According to optB88-vdW, the Heusler Pd2ScSn(110) surface (Fm-3m, #225) (4.6 Å slab) (remark: doubtful: it includes the strain energy of another functional's geometry) has a surface energy σ of 1.19 J/m^2.
At the r2SCAN level, the orthorhombic CKN(001) surface (Pmmn, #59) (21.1 Å slab) shows a surface energy σ of 0.32 J/m^2.
According to PBEsol, the (100) surface of CdHg2STe2 (Imm2) (8.9 Å film) has a surface energy σ of 0.21 J/m^2.
According to r2SCAN+D3(BJ)-ATM, the CsF4Sb(100) surface (C2, #5) (15.1 Å slab) has a surface energy σ of 0.17 J/m^2.
At the PBEsol level, the CeRuSi3(100) surface (I4mm, #107) (8.3 Å slab) shows a surface energy σ of 1.61 J/m^2.
According to PET-MAD-S 1.6 (machine-learned potential), the FN2Sr2(010) surface (C2/c, #15) (8.4 Å slab) has a surface energy σ of 0.80 J/m^2.
At the r2SCAN level, the HfIrSn(110) surface (F-43m, #216) (8.9 Å slab) shows a surface energy σ of 1.69 J/m^2.
According to N12-SX, the LiNa3O5W(100) surface (P-1, #2) (10.4 Å slab) (remark: doubtful: it includes the strain energy of another functional's geometry) has a surface energy σ of 0.93 J/m^2.
According to HSE06, the H2HfTe(11-20) surface (R3m, #160) (8.9 Å slab) has a surface energy σ of 0.61 J/m^2.
At the PBEsol level, the Cu4Ni(101) surface (I4/mmm, #139) (9.9 Å slab) shows a surface energy σ of 2.13 J/m^2.
According to MACE-MPA-0 (machine-learned potential), the AlFe2Ti(110) surface (Fm-3m, #225) (8.1 Å slab) has a surface energy σ of 2.37 J/m^2.
At the HSE12s level, the Pb4Se2SnTe3(010) surface (Imm2, #44) (12.6 Å slab) (remark: doubtful: it includes the strain energy of another functional's geometry) shows a surface energy σ of 0.09 J/m^2.